Simulation summary

| Compound | Space group | Case | Method | Bulk modulus B_0 [GPa] |
|---|---|---|---|---|
| lithium yttrium scandium telluride (Li2YScTe4) | Imma, no. 74 | - | SevenNet-l3i5 (machine-learned potential) | 36 |
| Mo3Al4 | I4/mmm | on the lattice of Fe3Al4 | r2SCAN | 297 |
| Pt4AgPdSi2 | Cm | - | PET-OMAD-S (machine-learned potential) | 182 |
| barium nickel oxide (BaNiO2) | P3_121, no. 152 | - | SevenNet-0 (machine-learned potential) | 80 |
| Ti5NbCo6 | Immm | - | r2SCAN | 197 |
| In7As5Sb2 | R3m, no. 160 | - | PET-OMAD-S+D3(BJ) (machine-learned potential) | 55 |
| Co3FeNi2 | P3m1 | - | MACE-MPA-0 (machine-learned potential) | 172 |
| Cd2GeTe4 | I-42m, no. 121 | - | r2SCAN | 25 |